Computed values

## amorphous InGaZnO_x (In/Ga/Zn molar ratio 1/1/4), O atom (bonded to 4 Zn; 3.35 Å from the defect) at interstitial H (charge +1; as a hydroxyl; nearest metals Zn at 2.4 Å, Zn at 2.4 Å, Zn at 2.5 Å, Zn at 2.7 Å and In at 2.7 Å)
r²SCAN results
remark: not checked against measurements; a learned potential made the glass; without the cell's charged background, about 0.2 eV higher per unit of positive charge; with the core hole its sign may differ
initial-state contribution to the O 1s binding energy shift from the average over O atoms in the defect-free film: -0.13 eV
initial-state chemical shift of the O 1s XPS binding energy from the same atom's defect-free value: -0.33 eV

## amorphous oxide of Ga and Zn in the atomic ratio 5:1, O atom (bonded to 2 Ga and 1 Zn; 2.83 Å from the defect) at interstitial H (charge -1; as H on metal; nearest metals Ga at 1.6 Å, Zn at 2.2 Å, Zn at 2.8 Å, Ga at 2.9 Å and Ga at 3.0 Å)
r²SCAN results
remark: not checked against measurements; a learned potential made the glass; usually not the lowest form at this charge; without the cell's charged background, about 0.2 eV higher per unit of positive charge; with the core hole its sign may differ
initial-state contribution to the O 1s binding energy shift from the average over O atoms in the defect-free film: -0.09 eV
initial-state chemical shift of the O 1s XPS binding energy from the same atom's defect-free value: -0.13 eV

## amorphous oxide of Ga and Zn in the atomic ratio 1:2, O atom (bonded to 1 Ga and 2 Zn; 2.76 Å from the defect) at an O vacancy holding two H (charge +2; as one H on metal and a hydroxyl; the missing O was bonded to 1 Ga and 3 Zn; nearest metals Ga at 1.7 Å, Zn at 2.1 Å, Zn at 2.3 Å, Zn at 2.9 Å and Ga at 3.4 Å)
r²SCAN results
remark: not checked against measurements; a learned potential made the glass; without the cell's charged background, about 0.2 eV higher per unit of positive charge; with the core hole its sign may differ
initial-state contribution to the O 1s binding energy shift from the average over O atoms in the defect-free film: -0.34 eV
initial-state chemical shift of the O 1s XPS binding energy from the same atom's defect-free value: 0.10 eV

## amorphous InGaZnO_x (In/Ga/Zn molar ratio 10/1/1), O atom (bonded to 4 In; 3.44 Å from the defect) at an O vacancy holding two H (charge +2; as one H on metal and a hydroxyl; the missing O was bonded to 3 In and 1 Ga; nearest metals Ga at 1.8 Å, In at 2.2 Å, In at 2.5 Å, In at 2.8 Å and In at 3.6 Å)
r²SCAN results
remark: not checked against measurements; a learned potential made the glass; includes a lasting rearrangement of the glass; without the cell's charged background, about 0.2 eV higher per unit of positive charge; with the core hole its sign may differ
initial-state contribution to the O 1s binding energy shift from the average over O atoms in the defect-free film: -0.08 eV
initial-state chemical shift of the O 1s XPS binding energy from the same atom's defect-free value: 0.13 eV

## amorphous oxide of In and Ga in the atomic ratio 3:1, O atom (bonded to 3 In; 2.05 Å from the defect) at interstitial H (charge +1; as a hydroxyl; nearest metals In at 2.4 Å, In at 2.6 Å, Ga at 2.8 Å, In at 2.8 Å and In at 3.0 Å)
r²SCAN results
remark: not checked against measurements; a learned potential made the glass; includes a lasting rearrangement of the glass; without the cell's charged background, about 0.2 eV higher per unit of positive charge; with the core hole its sign may differ
initial-state contribution to the O 1s binding energy shift from the average over O atoms in the defect-free film: -0.09 eV
initial-state chemical shift of the O 1s XPS binding energy from the same atom's defect-free value: 0.08 eV

## amorphous phase of InGaZnO$_4$ (3 K/ps quench), O atom (bonded to 3 In and 1 Ga; 3.27 Å from the defect) at an O vacancy with one H 2.3 Å away (charge -1; as H on metal; the missing O was bonded to 2 In and 1 Ga; the metals nearest to the vacant site are Ga at 1.4 Å, In at 1.8 Å, In at 2.2 Å, Ga at 3.3 Å and Zn at 3.5 Å)
r²SCAN results
remark: not checked against measurements; a learned potential made the glass; metals trap two of the electrons, and in HSE06 such forms are almost never as stable as charge +1; without the cell's charged background, about 0.2 eV higher per unit of positive charge; with the core hole its sign may differ
initial-state contribution to the O 1s binding energy shift from the average over O atoms in the defect-free film: 0.08 eV
initial-state chemical shift of the O 1s XPS binding energy from the same atom's defect-free value: -0.14 eV

## amorphous In-Ga oxide (In:Ga = 1:1), O atom (neighbours Ga at 1.93 Å (which has 3 O), Ga at 1.93 Å (6 O), In at 2.19 Å (6 O); 3.29 Å from the defect) at an O vacancy with one H 3.2 Å away (charge -1; as H on metal; the missing O was bonded to 3 In and 1 Ga; the metals nearest to the vacant site are Ga at 1.7 Å, In at 1.8 Å, In at 2.5 Å, Ga at 3.6 Å and Ga at 3.7 Å)
r²SCAN results
remark: not checked against measurements; a learned potential made the glass; metals trap two of the electrons, and in HSE06 such forms are almost never as stable as charge +1; without the cell's charged background, about 0.2 eV higher per unit of positive charge; with the core hole its sign may differ
initial-state contribution to the O 1s binding energy shift from the average over O atoms in the defect-free film: -0.46 eV
initial-state chemical shift of the O 1s XPS binding energy from the same atom's defect-free value: -0.45 eV

## amorphous In-Zn oxide (In:Zn = 5:1), O atom (bonded to 2 In and 2 Zn; 3.59 Å from the defect) at interstitial H (charge +1; as a hydroxyl; nearest metals Zn at 2.5 Å, In at 2.6 Å, In at 2.7 Å, In at 2.9 Å and In at 3.1 Å)
r²SCAN results
remark: not checked against measurements; a learned potential made the glass; without the cell's charged background, about 0.2 eV higher per unit of positive charge; with the core hole its sign may differ
initial-state contribution to the O 1s binding energy shift from the average over O atoms in the defect-free film: -0.33 eV
initial-state chemical shift of the O 1s XPS binding energy from the same atom's defect-free value: -0.06 eV

## amorphous In-Ga-Zn oxide (In:Ga:Zn = 2:3:1), O atom (bonded to 2 In and 1 Ga; 2.99 Å from the defect) at an O vacancy holding one H (charge +1; as H on metal; the missing O was bonded to 2 In and 1 Ga; nearest metals Ga at 1.9 Å, In at 1.9 Å, In at 2.5 Å, Ga at 2.9 Å and Zn at 3.0 Å)
r²SCAN results
remark: not checked against measurements; a learned potential made the glass; without the cell's charged background, about 0.2 eV higher per unit of positive charge; with the core hole its sign may differ
initial-state contribution to the O 1s binding energy shift from the average over O atoms in the defect-free film: -0.28 eV
initial-state chemical shift of the O 1s XPS binding energy from the same atom's defect-free value: -0.02 eV

## glassy In$_2$O$_3$, O atom (bonded to 4 In; 2.71 Å from the defect) at interstitial H (charge -1; as H on metal; nearest metals In at 1.9 Å, In at 2.0 Å, In at 2.8 Å, In at 3.3 Å and In at 3.6 Å)
r²SCAN results
remark: not checked against measurements; a learned potential made the glass; usually not the lowest form at this charge; without the cell's charged background, about 0.2 eV higher per unit of positive charge; with the core hole its sign may differ
initial-state contribution to the O 1s binding energy shift from the average over O atoms in the defect-free film: -0.22 eV
initial-state chemical shift of the O 1s XPS binding energy from the same atom's defect-free value: -0.28 eV

## amorphous InGaZnO_x (In/Ga/Zn molar ratio 1/4/1), O atom (bonded to 3 Ga; 2.92 Å from the defect) at an O vacancy holding two H (charge +2; as one H on metal and a hydroxyl; the missing O was bonded to 1 In, 1 Ga and 1 Zn; nearest metals Ga at 2.1 Å, Zn at 2.2 Å, In at 2.7 Å, Ga at 2.8 Å and Zn at 3.1 Å)
r²SCAN results
remark: not checked against measurements; a learned potential made the glass; without the cell's charged background, about 0.2 eV higher per unit of positive charge; with the core hole its sign may differ
initial-state contribution to the O 1s binding energy shift from the average over O atoms in the defect-free film: 0.17 eV
initial-state chemical shift of the O 1s XPS binding energy from the same atom's defect-free value: 0.30 eV

## amorphous InGaZnO_x (In/Ga/Zn molar ratio 1/3/6), O atom (bonded to 2 In and 2 Zn; 3.47 Å from the defect) at interstitial H (charge -1; as a hydroxyl; nearest metals Zn at 2.5 Å, Ga at 2.5 Å, Zn at 2.5 Å, Ga at 2.7 Å and Zn at 3.0 Å)
r²SCAN results
remark: not checked against measurements; a learned potential made the glass; metals trap two of the electrons, and in HSE06 such forms are almost never as stable as charge +1; includes a lasting rearrangement of the glass; without the cell's charged background, about 0.2 eV higher per unit of positive charge; with the core hole its sign may differ
initial-state contribution to the O 1s binding energy shift from the average over O atoms in the defect-free film: -0.20 eV
initial-state chemical shift of the O 1s XPS binding energy from the same atom's defect-free value: 0.14 eV

## amorphous oxide of In and Ga in the atomic ratio 2:1, O atom (bonded to 3 In and 1 Ga; 4.00 Å from the defect) at an O vacancy holding one H (charge -1; as H on metal; the missing O was bonded to 4 In; nearest metals In at 2.1 Å, In at 2.2 Å, In at 2.3 Å, In at 2.4 Å and Ga at 2.7 Å)
r²SCAN results
remark: not checked against measurements; a learned potential made the glass; it may ionize in a larger cell; metals trap two of the electrons, and in HSE06 such forms are almost never as stable as charge +1; without the cell's charged background, about 0.2 eV higher per unit of positive charge; with the core hole its sign may differ
initial-state contribution to the O 1s binding energy shift from the average over O atoms in the defect-free film: 0.17 eV
initial-state chemical shift of the O 1s XPS binding energy from the same atom's defect-free value: 0.01 eV

## amorphous InGaZnO_x (In/Ga/Zn molar ratio 2/1/2), O atom (bonded to 1 In and 3 Zn; 3.51 Å from the defect) at an O vacancy holding one H (charge +1; as H on metal; the missing O was bonded to 1 In, 1 Ga and 1 Zn; nearest metals Ga at 1.9 Å, Zn at 2.2 Å, Zn at 2.7 Å, In at 3.0 Å and Ga at 3.7 Å)
r²SCAN results
remark: not checked against measurements; a learned potential made the glass; without the cell's charged background, about 0.2 eV higher per unit of positive charge; with the core hole its sign may differ
initial-state contribution to the O 1s binding energy shift from the average over O atoms in the defect-free film: 0.18 eV
initial-state chemical shift of the O 1s XPS binding energy from the same atom's defect-free value: 0.07 eV

## amorphous oxide of In and Ga in the atomic ratio 1:5, O atom (bonded to 2 In and 2 Ga; 3.79 Å from the defect) at an O vacancy with one H 3.0 Å away (charge -1; as H on metal; the missing O was bonded to 3 Ga; the metals nearest to the vacant site are Ga at 1.4 Å, Ga at 1.7 Å, Ga at 2.2 Å, Ga at 3.5 Å and Ga at 3.5 Å)
r²SCAN results
remark: not checked against measurements; a learned potential made the glass; metals trap two of the electrons, and in HSE06 such forms are almost never as stable as charge +1; includes a lasting rearrangement of the glass; without the cell's charged background, about 0.2 eV higher per unit of positive charge; with the core hole its sign may differ
initial-state contribution to the O 1s binding energy shift from the average over O atoms in the defect-free film: 0.16 eV
initial-state chemical shift of the O 1s XPS binding energy from the same atom's defect-free value: -0.16 eV

## amorphous In-Ga-Zn oxide (In:Ga:Zn = 2:1:1), O atom (bonded to 3 In and 1 Zn; to 2 In and 1 Zn without the defect; 3.75 Å from the defect) at an O vacancy with one H 3.1 Å away (charge -1; as H on metal; the missing O was bonded to 1 Ga and 2 Zn; the metals nearest to the vacant site are Zn at 1.6 Å, Ga at 1.6 Å, Zn at 2.2 Å, Zn at 2.6 Å and In at 3.3 Å)
r²SCAN results
remark: not checked against measurements; a learned potential made the glass; the structure isn't a minimum in HSE06; it may ionize in a larger cell; metals trap two of the electrons, and in HSE06 such forms are almost never as stable as charge +1; without the cell's charged background, about 0.2 eV higher per unit of positive charge; with the core hole its sign may differ
initial-state contribution to the O 1s binding energy shift from the average over O atoms in the defect-free film: -0.19 eV
initial-state chemical shift of the O 1s XPS binding energy from the same atom's defect-free value: -0.32 eV

## amorphous InGaZnO_x (In/Ga/Zn molar ratio 3/2/1), O atom (bonded to 4 In; 3.95 Å from the defect) at an O vacancy holding one H (charge -1; as H on metal; the missing O was bonded to 2 In, 1 Ga and 1 Zn; nearest metals Ga at 2.1 Å, In at 2.1 Å, Zn at 2.5 Å, In at 2.5 Å and In at 3.6 Å)
r²SCAN results
remark: not checked against measurements; a learned potential made the glass; metals trap two of the electrons, and in HSE06 such forms are almost never as stable as charge +1; includes a lasting rearrangement of the glass; without the cell's charged background, about 0.2 eV higher per unit of positive charge; with the core hole its sign may differ
initial-state contribution to the O 1s binding energy shift from the average over O atoms in the defect-free film: -0.25 eV
initial-state chemical shift of the O 1s XPS binding energy from the same atom's defect-free value: 0.06 eV

## amorphous In-Zn oxide (In:Zn = 1:2), O atom (bonded to 2 In and 2 Zn; 2.74 Å from the defect) at an O vacancy holding two H (charge +2; as one H on metal and a hydroxyl; the missing O was bonded to 2 In and 2 Zn; nearest metals In at 2.1 Å, Zn at 2.1 Å, Zn at 2.4 Å, In at 2.8 Å and Zn at 3.0 Å)
r²SCAN results
remark: not checked against measurements; a learned potential made the glass; without the cell's charged background, about 0.2 eV higher per unit of positive charge; with the core hole its sign may differ
initial-state contribution to the O 1s binding energy shift from the average over O atoms in the defect-free film: 0.10 eV
initial-state chemical shift of the O 1s XPS binding energy from the same atom's defect-free value: 0.21 eV

## amorphous InGaZnO_x (In/Ga/Zn molar ratio 5/1/3), O atom (bonded to 2 In, 1 Ga and 1 Zn; 2.60 Å from the defect) at an O vacancy holding one H (charge -1; as H on metal; the missing O was bonded to 3 In and 1 Zn; nearest metals In at 1.6 Å, In at 2.0 Å, Zn at 2.1 Å, In at 2.7 Å and In at 3.4 Å)
r²SCAN results
remark: not checked against measurements; a learned potential made the glass; it may ionize in a larger cell; metals trap two of the electrons, and in HSE06 such forms are almost never as stable as charge +1; without the cell's charged background, about 0.2 eV higher per unit of positive charge; with the core hole its sign may differ
initial-state contribution to the O 1s binding energy shift from the average over O atoms in the defect-free film: -0.04 eV
initial-state chemical shift of the O 1s XPS binding energy from the same atom's defect-free value: -0.02 eV

## amorphous In-Ga-Zn oxide (In:Ga:Zn = 1:2:1), O atom (bonded to 2 In and 1 Ga; 2.97 Å from the defect) at interstitial H (charge -1; as a hydroxyl; nearest metals Ga at 2.4 Å, Ga at 2.5 Å, In at 3.1 Å, Ga at 3.3 Å and Ga at 3.3 Å)
r²SCAN results
remark: not checked against measurements; a learned potential made the glass; metals trap two of the electrons, and in HSE06 such forms are almost never as stable as charge +1; includes a lasting rearrangement of the glass; without the cell's charged background, about 0.2 eV higher per unit of positive charge; with the core hole its sign may differ
initial-state contribution to the O 1s binding energy shift from the average over O atoms in the defect-free film: 0.00 eV
initial-state chemical shift of the O 1s XPS binding energy from the same atom's defect-free value: 0.17 eV

## amorphous oxide of Ga and Zn in the atomic ratio 1:5, O atom (bonded to 2 Ga and 1 Zn; 3.14 Å from the defect) at interstitial H (charge -1; as H on metal; nearest metals Zn at 1.5 Å, Zn at 2.0 Å, Zn at 2.7 Å, Zn at 2.8 Å and Zn at 3.0 Å)
r²SCAN results
remark: not checked against measurements; a learned potential made the glass; usually not the lowest form at this charge; without the cell's charged background, about 0.2 eV higher per unit of positive charge; with the core hole its sign may differ
initial-state contribution to the O 1s binding energy shift from the average over O atoms in the defect-free film: -0.03 eV
initial-state chemical shift of the O 1s XPS binding energy from the same atom's defect-free value: 0.06 eV

## amorphous oxide of In and Zn in the atomic ratio 2:1, O atom (bonded to 4 In; 3.92 Å from the defect) at an O vacancy holding one H (charge -1; as H on metal; the missing O was bonded to 2 In and 1 Zn; nearest metals In at 1.4 Å, In at 2.0 Å, Zn at 3.1 Å, Zn at 3.2 Å and In at 3.7 Å)
r²SCAN results
remark: not checked against measurements; a learned potential made the glass; metals trap two of the electrons, and in HSE06 such forms are almost never as stable as charge +1; includes a lasting rearrangement of the glass; without the cell's charged background, about 0.2 eV higher per unit of positive charge; with the core hole its sign may differ
initial-state contribution to the O 1s binding energy shift from the average over O atoms in the defect-free film: 0.14 eV
initial-state chemical shift of the O 1s XPS binding energy from the same atom's defect-free value: 0.02 eV

## amorphous oxide of In and Ga in the atomic ratio 1:2, O atom (bonded to 3 Ga; 2.52 Å from the defect) at interstitial H (charge -1; as a hydroxyl; nearest metals Ga at 2.4 Å, Ga at 2.5 Å, Ga at 2.7 Å, Ga at 2.8 Å and In at 3.2 Å)
r²SCAN results
remark: not checked against measurements; a learned potential made the glass; it may ionize in a larger cell; metals trap two of the electrons, and in HSE06 such forms are almost never as stable as charge +1; without the cell's charged background, about 0.2 eV higher per unit of positive charge; with the core hole its sign may differ
initial-state contribution to the O 1s binding energy shift from the average over O atoms in the defect-free film: -0.51 eV
initial-state chemical shift of the O 1s XPS binding energy from the same atom's defect-free value: 0.07 eV

## amorphous oxide of Ga and Zn in the atomic ratio 2:1, O atom (bonded to 2 Ga and 1 Zn; 2.91 Å from the defect) at an O vacancy (charge 0; the missing O was bonded to 2 Ga and 1 Zn; nearest metals Ga at 1.5 Å, Ga at 1.6 Å, Zn at 3.3 Å, Ga at 3.3 Å and Ga at 3.5 Å)
r²SCAN results
remark: not checked against measurements; a learned potential made the glass; with the core hole its sign may differ
initial-state contribution to the O 1s binding energy shift from the average over O atoms in the defect-free film: -0.53 eV
initial-state chemical shift of the O 1s XPS binding energy from the same atom's defect-free value: -0.15 eV

## amorphous oxide of In and Zn in the atomic ratio 1:1, O atom (bonded to 2 In and 2 Zn; 3.13 Å from the defect) at an O vacancy (charge 0; the missing O was bonded to 3 In; nearest metals In at 2.0 Å, In at 2.3 Å, In at 2.6 Å, Zn at 3.2 Å and Zn at 3.3 Å)
r²SCAN results
remark: not checked against measurements; a learned potential made the glass; it may ionize in a larger cell; with the core hole its sign may differ
initial-state contribution to the O 1s binding energy shift from the average over O atoms in the defect-free film: 0.25 eV
initial-state chemical shift of the O 1s XPS binding energy from the same atom's defect-free value: 0.15 eV

## amorphous InGaZnO_x (In/Ga/Zn molar ratio 5/1/6), interstitial H (charge -1; with two electrons trapped on metals)
r²SCAN results
remark: not checked against measurements; a learned potential made the glass; without the cell's charged background, about 0.2 eV higher per unit of positive charge; with the core hole its sign may differ; most sites may ionize in a larger cell; some sites aren't minima in HSE06; most sites include a lasting rearrangement of the glass; most sites are probably less stable than at charge +1
initial-state ΔE$_B$(O 1s) (mean for non-hydroxyl O within 4 Å of the defect, referenced to the same atoms in the defect-free cell, averaged over 31 sites): -0.05 eV
O 1s core-level shift ΔE$_B$ in the initial-state approximation, averaged over O within 4 Å of the defect excluding hydroxyl groups and referenced to those atoms without the defect (lowest value among 31 sites): -0.18 eV
initial-state O 1s binding energy shift (averaged over non-hydroxyl O within 4 Å of the defect, relative to the same atoms in the defect-free structure, maximum of 31 sites): 0.10 eV

## amorphous In-Ga-Zn oxide (In:Ga:Zn = 2:1:3), O atom (bonded to 2 In and 2 Zn; 3.45 Å from the defect) at interstitial H (charge -1; as a hydroxyl; nearest metals Zn at 2.6 Å, Zn at 2.6 Å, In at 2.6 Å, In at 2.8 Å and In at 2.8 Å)
r²SCAN results
remark: not checked against measurements; a learned potential made the glass; it may ionize in a larger cell; metals trap two of the electrons, and in HSE06 such forms are almost never as stable as charge +1; includes a lasting rearrangement of the glass; without the cell's charged background, about 0.2 eV higher per unit of positive charge; with the core hole its sign may differ
initial-state contribution to the O 1s binding energy shift from the average over O atoms in the defect-free film: 0.22 eV
initial-state chemical shift of the O 1s XPS binding energy from the same atom's defect-free value: 0.11 eV

## amorphous In-Ga-Zn oxide (In:Ga:Zn = 4:1:1), O atom (bonded to 4 In; 2.75 Å from the defect) at interstitial H (charge -1; as a hydroxyl; nearest metals Zn at 2.5 Å, In at 2.5 Å, In at 2.7 Å, In at 2.8 Å and In at 3.0 Å)
r²SCAN results
remark: not checked against measurements; a learned potential made the glass; metals trap two of the electrons, and in HSE06 such forms are almost never as stable as charge +1; includes a lasting rearrangement of the glass; without the cell's charged background, about 0.2 eV higher per unit of positive charge; with the core hole its sign may differ
initial-state contribution to the O 1s binding energy shift from the average over O atoms in the defect-free film: 0.05 eV
initial-state chemical shift of the O 1s XPS binding energy from the same atom's defect-free value: -0.30 eV

## amorphous oxide of In and Zn in the atomic ratio 1:5, O atom (bonded to 4 Zn; 3.88 Å from the defect) at interstitial H (charge -1; as a hydroxyl; nearest metals Zn at 2.4 Å, Zn at 2.4 Å, In at 2.6 Å, Zn at 2.7 Å and In at 2.9 Å)
r²SCAN results
remark: not checked against measurements; a learned potential made the glass; it may ionize in a larger cell; metals trap two of the electrons, and in HSE06 such forms are almost never as stable as charge +1; without the cell's charged background, about 0.2 eV higher per unit of positive charge; with the core hole its sign may differ
initial-state contribution to the O 1s binding energy shift from the average over O atoms in the defect-free film: 0.38 eV
initial-state chemical shift of the O 1s XPS binding energy from the same atom's defect-free value: -0.06 eV

## amorphous InGaZnO_x (In/Ga/Zn molar ratio 3/1/2), O atom (bonded to 3 In and 1 Zn; 3.41 Å from the defect) at an O vacancy (charge +2; the missing O was bonded to 1 In, 1 Ga and 1 Zn; nearest metals Zn at 1.8 Å, Ga at 2.0 Å, In at 2.6 Å, In at 3.3 Å and In at 3.4 Å)
r²SCAN results
remark: not checked against measurements; a learned potential made the glass; the structure isn't a minimum in HSE06; without the cell's charged background, about 0.2 eV higher per unit of positive charge; with the core hole its sign may differ
initial-state contribution to the O 1s binding energy shift from the average over O atoms in the defect-free film: -0.20 eV
initial-state chemical shift of the O 1s XPS binding energy from the same atom's defect-free value: 0.00 eV

## amorphous InGaZnO_x (In/Ga/Zn molar ratio 3/1/1), O atom (bonded to 4 In; 2.62 Å from the defect) at interstitial H (charge +1; as a hydroxyl; nearest metals In at 2.6 Å, Ga at 2.7 Å, In at 2.7 Å, In at 2.9 Å and In at 3.0 Å)
r²SCAN results
remark: not checked against measurements; a learned potential made the glass; without the cell's charged background, about 0.2 eV higher per unit of positive charge; with the core hole its sign may differ
initial-state contribution to the O 1s binding energy shift from the average over O atoms in the defect-free film: -0.05 eV
initial-state chemical shift of the O 1s XPS binding energy from the same atom's defect-free value: 0.06 eV

## glassy Ga$_2$O$_3$, O atom (bonded to 4 Ga; 2.78 Å from the defect) at an O vacancy holding one H (charge -1; as H on metal; the missing O was bonded to 3 Ga; nearest metals Ga at 1.4 Å, Ga at 1.5 Å, Ga at 2.6 Å, Ga at 2.8 Å and Ga at 3.4 Å)
r²SCAN results
remark: not checked against measurements; a learned potential made the glass; the structure isn't a minimum in HSE06; metals trap two of the electrons; without the cell's charged background, about 0.2 eV higher per unit of positive charge; with the core hole its sign may differ
initial-state contribution to the O 1s binding energy shift from the average over O atoms in the defect-free film: 0.61 eV
initial-state chemical shift of the O 1s XPS binding energy from the same atom's defect-free value: -0.19 eV